DFT-PBEsol predicts that the neutral Sn vacancy (site 3 of 4) in AuBi<sub>2</sub>Cu<sub>5</sub>Sn<sub>4</sub> (No. 156) (36-atom cell) has an electronic density of states near the Fermi level (within about 0.4 eV) of 0.377 states/eV per atom.

DFT (r2SCAN) predicts that the (11-20) surface of RbPdF6 (R-3m) (3.9 Å film) has a γ<sub>surf</sub> of 0.13 J m-2.

HISS predicts that Li2YO6I (R-3) has a conduction-band effective mass of 0.91 m_e.

PET-OMat-S (machine-learned potential) gives Ga substituting for Sn in Nb6IrSn (Pm-3) (1 in 4) an energy of substitution of -0.34 eV.

hybrid DFT (HSE06) gives an ordered Ga<sub>0.6</sub>Al<sub>0.4</sub>P(100) slab (No. 44) (7.7 Å film) a valence band maximum below the vacuum level of 6.04 eV.

DFT (r2SCAN) predicts that a CdMgTe<sub>5</sub>Zn<sub>3</sub>(010) slab (No. 8) (6.6 Å film) has a γ<sub>surf</sub> of 0.33 J m-2.

DFT-PBEsol predicts that Nb<sub>2</sub>Si<sub>2</sub>Ta (No. 127) has an electronic density of states near the Fermi level (within about 0.4 eV) of 0.557 states/eV per atom.

PET-MAD-S 1.6 (machine-learned potential) predicts that Cu<sub>3</sub>Sr (No. 194) has a mean atomic volume of 19.7 A^3/atom.

DFT (LDA) gives substitutional Pb on the Sn site (site 5 of 5) in CGe<sub>8</sub>Sn<sub>5</sub> (No. 8) (1 in 15) a theoretical energy gap between occupied and unoccupied states of 0.000 eV.

HSE03 predicts that CsVCl6 (C2/m) (remark: doubtful) has a hole effective mass (harmonic mean over directions) of 3.180 m_e.

DFT (r2SCAN) gives NbPdSi (No. 62) a mean atomic volume of 15.1 A^3/atom.

mTASK predicts that substitutional Te on the S site (next to 2 Hf and 1 Zr) in a sheet of ordered Hf<sub>0.75</sub>Zr<sub>0.25</sub>S<sub>2</sub> (1 in 24) has a theoretical widest gap in the density of states around E<sub>F</sub> of 1.946 eV and a theoretical energy gap between occupied and unoccupied states of 1.946 eV.